Q: What does HSEsol give for BaZnGa₂Al (space group I4̄m2, tetragonal)?
A: The density of states within about 0.4 eV of the Fermi level is 0.285 states/eV per atom.

Q: What does DFT (r2SCAN) give for a neutral native zinc interstitial in ZnV₂O₆ (space group Amm2, orthorhombic) (36 atoms per supercell) (remark: doubtful: the moment doesn't fit the electron count, so bands are partly filled on this k-mesh)?
A: The net spin moment of the cell is 1.777 μB and the largest spin moment on one atom is 0.658 μB.

Q: What does MACE-MPA-0 (machine-learned potential) give for Mg₂La₃Au₃Sn (space group Amm2, orthorhombic)?
A: The bulk modulus is 61 GPa.

Task: estimate the DFT (PBEsol) result for a neutral vacant gallium site (site 3 of 5) in Ca₂Ga₇Ge (space group P4̄m2, tetragonal) (30 atoms per supercell).
Answer: density of states within about 0.4 eV of the Fermi level 0.314 states/eV per atom

Q: What does HSE12s+SOC give for the (010) surface of In2AlSb3 (space group Cm) (8.6 Å film) (remark: doubtful: it includes the strain energy of another functional's geometry)?
A: The surface energy is 0.40 J/m2.

Task: estimate the DFT (PBEsol) result for a scandium dopant on a magnesium site in MgMo₃S₄ (space group P1̄, triclinic) (on 1 of 4 sublattice sites).
Answer: substitution energy -0.61 eV

Task: estimate the ωB97X result for CdHgZn₂S₄ (space group Cm, monoclinic).
Answer: theoretical band gap 6.35 eV

Task: estimate the v2-sregTM result for K2AgCuF6 (space group I4/mmm).
Answer: density of states within about 0.4 eV of the Fermi level 0.328 states/eV per atom

Q: What does DFT (r2SCAN) give for a neutral vacant niobium site in Ti₅NbAl₂C₄ (space group P3m1, trigonal) (48 atoms per supercell)?
A: The mean outward shift of the defect site's first shell of neighbours is 0.024 Å and the largest shift of a host atom is 0.057 Å.

Task: estimate the DFT (PBEsol) result for an indium dopant on a gold site in MgYAu₂ (space group Fm3̄m, cubic) (on 1 of 16 sublattice sites).
Answer: substitution energy 0.74 eV

Q: What does hybrid DFT (HSE06) give for the (010) face of GaAlS₃ (space group Pnma, orthorhombic) (5.3 Å thick)?
A: The mean distance to the nearest neighbour is 2.225 Å, the distance between the film's outermost nuclei is 5.581 Å and the shortest distance between two atoms is 2.173 Å.

Q: What does N12 give for a neutral vacant molybdenum site in CaMo₂Ge₂C (space group P4/mmm, tetragonal) (24-atom supercell, elemental reference states) (remark: doubtful: it includes the strain energy of another functional's geometry)?
A: The formation energy is 3.29 eV.